DFT results

| formula | space group | system | method | remark | result | lab value |
|---|---|---|---|---|---|---|
| rutile-type SiO2 | - | (100) surface plane, 8.4 Å slab | HSEsol | - | ionization potential (IP) 10.1 eV | SiO2 (amorphous): ionisation energy 9.4 eV |
| trigonal TiSiC2 | P3m1 | - | PBE | - | mean atomic volume 12 Å3/atom | - |
| trigonal InAl2P3 | P3m1 | Pb(Al) center (site 2 of 2), site fraction 1/8 | LAK | doubtful: the moment doesn't fit the electron count, so bands are partly filled on this k-mesh | cell spin magnetic moment 0.555 Bohr magnetons; maximum local spin moment 0.056 Bohr magnetons | - |
| trigonal Nb3VC2 | P3m1 | (11-20) surface plane, 7.7 Å slab | PET-OMAD-S (machine-learned potential) | - | specific surface energy 3.1 J/m^2 | - |
| hexagonal Ni2Ge | P63/mmc | (11-20) surface plane, 6.0 Å slab | PW91 | - | E_vac − EF 4.7 eV | - |
| orthorhombic WCoIr | Imma | - | r²SCAN | - | near-Fermi-level density of states (DOS, window half-width ≈ 0.4 eV) 0.936 states/eV per atom; electron spin polarization in an energy window around EF -26.27 %; maximum local spin moment 1.575 Bohr magnetons | - |
| R8 Ge | - | neutral V(Ge) center (site 2 of 2), supercell of 32 atoms | LDA | - | near-Fermi-level density of states (DOS, window half-width ≈ 0.4 eV) 0.237 states/eV per atom | - |
| ScSbSeTe2 | R3m | sheet, 1 layer | PBE+D3(BJ) | doubtful | electron affinity (EA) 4.8 eV | - |